DFT results

InGaP2(001) [P-4m2] [zincblende (100)]/CuBr(100) [F-43m] junction, lattice match 2
functional: r2SCAN+rVV10 with HSE06 band edges
remark: not checked against measurements
valence offset (film less substrate): -0.26 eV
conduction offset (film less substrate): -0.66 eV

I-42d MgGeAs2(110) on P63mc CdS(10-10)
functional: r2SCAN+rVV10 with HSE06 band edges
valence offset (film less substrate): 1.15 eV
conduction offset (film less substrate): 0.47 eV

P-3m1 HfS2(0001) on Pmn21 Cu2ZnSiS4(010)
functional: r2SCAN+rVV10 with HSE06 band edges
valence offset (film less substrate): -0.83 eV
conduction offset (film less substrate): -1.68 eV

P-4m2 AlInP2(100) [zincblende (110)] on F-43m GaAs(110)
functional: r2SCAN+rVV10
remark: not checked against measurements
valence offset (film less substrate): -0.60 eV
conduction offset (film less substrate): 0.28 eV
experiment: the interface of GaAs with In0.5Al0.5P: valence band offset 0.62 eV (GaAs's edge is the higher), conduction band offset 0.31 eV (In0.5Al0.5P's edge is the higher)

SrZrO3(001) [Pnma]/ZnSe(110) [F-43m] junction
functional: r2SCAN+rVV10 with HSE06 band edges
valence offset (film less substrate): -2.38 eV
conduction offset (film less substrate): 0.58 eV

F-43m CdSe(100) on F-43m CdS(100), fit 2
functional: HSE
valence offset (film less substrate): 0.58 eV

Zn3P2(001) [P42/nmc]/Cs2Se3(010) [Cmc21] junction
functional: r2SCAN+rVV10 with HSE06 band edges
valence offset (film less substrate): 1.43 eV
conduction offset (film less substrate): 0.96 eV

InGa3N4(010) [Cm] [wurtzite (11-20)]/Ag2SeO4(001) [Fddd] junction
functional: r2SCAN+rVV10 with HSE06 band edges
valence offset (film less substrate): 0.56 eV
conduction offset (film less substrate): 0.71 eV

CaF2(111) [Fm-3m]/KCuO2(010) [Cmcm] junction
functional: r2SCAN+rVV10 with HSE06 band edges
valence offset (film less substrate): -4.92 eV
conduction offset (film less substrate): 1.63 eV

GaP(110) [F-43m]/AlAs(110) [F-43m] junction
functional: r2SCAN+rVV10 with HSE06 band edges
valence offset (film less substrate): 0.03 eV

NiTiO3(0001) [R-3]/AcCl3(10-10) [P63/m] junction
functional: r2SCAN+rVV10 with HSE06 band edges
valence offset (film less substrate): 0.09 eV
conduction offset (film less substrate): -2.02 eV

BeSe(100) [F-43m]/CaCO3(10-14) [R-3c] junction
functional: r2SCAN+rVV10 with HSE06 band edges
valence offset (film less substrate): 2.93 eV
conduction offset (film less substrate): -0.87 eV

InGaP2(100) [P-4m2] [zincblende (110)]/CuInSe2(110) [I-42d] junction
functional: r2SCAN+rVV10 with dielectric-dependent hybrid r2SCAN band edges
remark: not checked against measurements
valence offset (film less substrate): -0.22 eV
conduction offset (film less substrate): 0.90 eV

Fm-3m BaTe(100) on Pnma NdBO3(101)
functional: r2SCAN+rVV10 with HSE06 band edges
remark: 4f levels left out
valence offset (film less substrate): 2.78 eV
conduction offset (film less substrate): -1.60 eV

Pnma YAlO3(001) on P-31m SrSb2O6(10-11)
functional: r2SCAN+rVV10 with HSE06 band edges
valence offset (film less substrate): 1.22 eV
conduction offset (film less substrate): 3.72 eV

InAs(100) [F-43m]/LaOF(100) [P4/nmm] junction
functional: r2SCAN+rVV10 with HSE06 band edges
valence offset (film less substrate): 3.22 eV
conduction offset (film less substrate): -2.88 eV

P3121 Te(10-10) on C2/m As2Te3(201)
functional: r2SCAN+rVV10 with HSE06 band edges
valence offset (film less substrate): 0.36 eV
conduction offset (film less substrate): 0.11 eV

YN(100) [Fm-3m]/ZrO2(001) [P42/nmc] junction
functional: r2SCAN+rVV10 with HSE06 band edges
valence offset (film less substrate): 2.50 eV
conduction offset (film less substrate): -2.13 eV

Pcca BiGaO3(001) on P21/c La2Si2O7(011)
functional: r2SCAN+rVV10 with HSE06 band edges
valence offset (film less substrate): 0.06 eV
conduction offset (film less substrate): -3.95 eV

CdS(10-10) [P63mc]/Ca2Ge(001) [Pnma] junction
functional: r2SCAN+rVV10 with HSE06 band edges
valence offset (film less substrate): -2.46 eV
conduction offset (film less substrate): -0.96 eV

AgGaTe2(110) [I-42d]/AlSb(110) [F-43m] junction
functional: r2SCAN+rVV10 with dielectric-dependent hybrid r2SCAN band edges
remark: not checked against measurements
valence offset (film less substrate): -0.15 eV
conduction offset (film less substrate): -0.67 eV

Gd2Ti2O7(110) [Fd-3m]/Ba3MgNb2O9(11-20) [P-3m1] junction
functional: r2SCAN+rVV10 with HSE06 band edges
remark: 4f levels left out
valence offset (film less substrate): 0.03 eV
conduction offset (film less substrate): 0.27 eV

Y2SiO5(10-1) [C2/c]/HgCdTe2(001) [P-4m2] [zincblende (100)] junction
functional: r2SCAN+rVV10 with HSE06 band edges
valence offset (film less substrate): -2.42 eV
conduction offset (film less substrate): 3.71 eV

TeO2(100) [P41212]/SrO2(001) [I4/mmm] junction
functional: r2SCAN+rVV10 with HSE06 band edges
valence offset (film less substrate): -0.59 eV
conduction offset (film less substrate): -1.17 eV